Task: estimate the r2SCAN meta-GGA result for B₂Mg₂PtRh₅ (P4/mbm, no. 127).
Answer: density 9.81 g/cm³

Task: estimate the r2SCAN meta-GGA result for B₃Ca₅N₆ (Im3̄m, no. 229).
Answer: permittivity at 633 nm (ε1) 3.1 and permittivity at 633 nm (ε2) 0.51

Task: estimate the r2SCAN meta-GGA result for Ca₅Ga₆ (Cmmm, no. 65).
Answer: permittivity at 633 nm (ε1) -3.9 and permittivity at 633 nm (ε2) 16

Task: estimate the r2SCAN meta-GGA result for Ga₂Hf₂W (P4/mbm, no. 127).
Answer: electrons per atom (filled shells, Hf 5d) 3.1, band centre from the Fermi level (filled shells, Hf 5d) -1.92 eV, electrons per atom (filled shells, W 5d) 4.9, band centre from the Fermi level (filled shells, W 5d) -1.40 eV, electrons per atom (filled shells, Ga 4s) 1.0 and band centre from the Fermi level (filled shells, Ga 4s) -6.96 eV

Task: estimate the r²SCAN+rVV10 result for Ca₃LuSb₃ (Cc, no. 9).
Answer: formation energy -1.24 eV/atom

Task: estimate the r²SCAN+rVV10 result for LaNaSe₂ (R3̄m, no. 166).
Answer: bulk modulus 38 GPa

Task: estimate the r²SCAN+rVV10 result for Al₂EuTe₄ (P4/nbm, no. 125).
Answer: formation energy -0.97 eV/atom

Task: estimate the r²SCAN+rVV10 result for the 119Sn Mössbauer spectrum of C₄H₁₄Br₄N₂Sn (P2₁/c, no. 14).
Answer: isomer shift against CaSnO3 or SnO2 (Sn) 0.98 mm/s, quadrupole splitting (Sn) -0.30 mm/s, field gradient Vzz (Sn) 3.41 ×10²¹ V/m² and field gradient's asymmetry (Sn) 0.59